Simulation summary

amorphous ternary oxide containing indium and gallium in a mole ratio of 2 to 1, O atom (neighbours Ga at 1.84 Å (which has 4 O), In at 2.18 Å (6 O), In at 2.20 Å (5 O); 2.19 Å from the defect) at an O vacancy (charge +2; the missing O was bonded to 2 In and 1 Ga; nearest metals In at 2.0 Å, In at 2.1 Å, Ga at 2.4 Å, In at 2.9 Å and Ga at 3.4 Å), 1 eV line broadening, absolute energy scale set by the measured peak of ZnO
functional: r2SCAN with a full core hole
remark: such values missed their lab check; a learned potential made the glass; includes a lasting rearrangement of the glass
O K-edge absorption onset at a cross section of 0.25 Mb: 531.91 eV
intensity-weighted mean energy of the O K-edge absorption (528–548 eV): 538.36 eV
location of the 1st of 2 maxima in the O K-edge absorption cross-section: 533.6 eV
O K-edge photoabsorption peak location (no. 2 of 2): 536.8 eV

amorphous ternary oxide containing indium and zinc in a mole ratio of 2 to 1, O atom (neighbours Zn at 1.92 Å (which has 4 O), Zn at 1.93 Å (4 O), Zn at 1.95 Å (4 O), Zn at 1.99 Å (4 O)), no defects, quench #3, broadening = 1 eV, energy calibrated to expt. ZnO peak
functional: r2SCAN with a full core hole
remark: such values missed their lab check; a learned potential made the glass
O K-edge absorption onset at a cross section of 0.25 Mb: 532.76 eV
intensity-weighted mean energy of the O K-edge absorption (528–548 eV): 538.67 eV
energy of the absorption maximum in the single-peaked O K-edge spectrum: 535.5 eV

amorphous InGaZnO4 (cooled at 270 K/ps), O atom (neighbours Ga at 1.99 Å (which has 5 O), In at 2.06 Å (4 O), In at 2.07 Å (5 O); 3.16 Å from the defect) at an O vacancy (charge 0; the missing O was bonded to 2 In, 1 Ga and 1 Zn; nearest metals Zn at 1.8 Å, In at 1.9 Å, In at 2.7 Å, Ga at 3.3 Å and Ga at 3.5 Å), 1 eV broadening, energy scale calibrated to ZnO's measured peak
functional: LAK with a full core hole on r2SCAN geometries
remark: such values missed their lab check; a learned potential made the glass; includes a lasting rearrangement of the glass
O K-edge absorption onset at a cross section of 0.25 Mb: 531.23 eV
intensity-weighted mean energy of the O K-edge absorption (528–548 eV): 538.45 eV
location of the 1st of 3 maxima in the O K-edge absorption cross-section: 532.6 eV
O K-edge photoabsorption peak location (no. 2 of 3): 535.2 eV
photon energy at the 3rd of 3 O K-edge absorption maxima: 539.9 eV

amorphous In-Ga-Zn oxide (In:Ga:Zn = 5:1:3), O atom (neighbours Ga at 1.84 Å (which has 4 O), Zn at 1.94 Å (4 O), Zn at 2.20 Å (5 O), Zn at 2.40 Å (5 O); 3.26 Å from the defect) at an O vacancy (charge +2; the missing O was bonded to 2 In and 2 Zn; nearest metals Zn at 2.4 Å, In at 2.6 Å, Zn at 2.6 Å, In at 2.7 Å and In at 3.3 Å), 1 eV broadening, energy scale calibrated to ZnO's measured peak
functional: r2SCAN with half a core hole
remark: such values missed their lab check; a learned potential made the glass; includes a lasting rearrangement of the glass
O K-edge absorption onset at a cross section of 0.25 Mb: 531.49 eV
intensity-weighted mean energy of the O K-edge absorption (528–548 eV): 538.57 eV
location of the 1st of 2 maxima in the O K-edge absorption cross-section: 535.0 eV
O K-edge photoabsorption peak location (no. 2 of 2): 537.6 eV

In-Ga-Zn oxide (amorphous, 1:1:2 metal atomic ratio), O atom (neighbours Ga at 1.84 Å (which has 4 O), Ga at 1.85 Å (4 O), Zn at 2.01 Å (4 O)), no defects, quench #7, broadening = 1 eV, energy calibrated to expt. ZnO peak
functional: LAK with a full core hole on r2SCAN geometries
remark: such values missed their lab check; a learned potential made the glass
O K-edge absorption onset at a cross section of 0.25 Mb: 532.38 eV
intensity-weighted mean energy of the O K-edge absorption (528–548 eV): 538.73 eV
location of the 1st of 4 maxima in the O K-edge absorption cross-section: 534.6 eV
O K-edge photoabsorption peak location (no. 2 of 4): 537.0 eV
photon energy at the 3rd of 4 O K-edge absorption maxima: 544.5 eV
O K-edge XAS peak position (4th of 4 peaks): 546.8 eV

amorphous In-Ga-Zn oxide (In:Ga:Zn = 3:2:1), O atom (neighbours Ga at 1.83 Å (which has 4 O), Zn at 2.13 Å (6 O), In at 2.23 Å (5 O), In at 2.29 Å (6 O)), defect-free, quenched sample 5, 1 eV broadening, energy scale calibrated to ZnO's measured peak
functional: r2SCAN with a full core hole
remark: such values missed their lab check; a learned potential made the glass
O K-edge absorption onset at a cross section of 0.25 Mb: 532.05 eV
intensity-weighted mean energy of the O K-edge absorption (528–548 eV): 538.31 eV
location of the 1st of 3 maxima in the O K-edge absorption cross-section: 533.8 eV
O K-edge photoabsorption peak location (no. 2 of 3): 535.2 eV
photon energy at the 3rd of 3 O K-edge absorption maxima: 536.7 eV

amorphous In-Ga oxide (In:Ga = 1:5), O atom (neighbours Ga at 1.83 Å (which has 4 O), Ga at 1.84 Å (4 O), In at 2.19 Å (6 O)), defect-free, quenched sample 6, 1 eV broadening, energy scale calibrated to ZnO's measured peak
functional: LAK with a full core hole on r2SCAN geometries
remark: such values missed their lab check; a learned potential made the glass
O K-edge absorption onset at a cross section of 0.25 Mb: 532.52 eV
intensity-weighted mean energy of the O K-edge absorption (528–548 eV): 538.57 eV
location of the 1st of 2 maxima in the O K-edge absorption cross-section: 534.7 eV
O K-edge photoabsorption peak location (no. 2 of 2): 545.4 eV

amorphous In-Zn oxide (In:Zn = 1:1), O atom (of a hydroxyl; neighbours Zn at 1.98 Å (which has 4 O), In at 2.15 Å (5 O), Zn at 2.20 Å (4 O); H at 1.004 Å; 1.0 Å from the defect) at interstitial H (charge +1; as a hydroxyl; nearest metals Zn at 2.5 Å, Zn at 2.5 Å, In at 2.6 Å, Zn at 2.9 Å and Zn at 2.9 Å), 1 eV broadening, energy scale calibrated to ZnO's measured peak
functional: LAK with a full core hole on r2SCAN geometries
remark: such values missed their lab check; a learned potential made the glass
O K-edge absorption onset at a cross section of 0.25 Mb: 533.13 eV
intensity-weighted mean energy of the O K-edge absorption (528–548 eV): 539.39 eV
location of the 1st of 2 maxima in the O K-edge absorption cross-section: 539.1 eV
O K-edge photoabsorption peak location (no. 2 of 2): 544.2 eV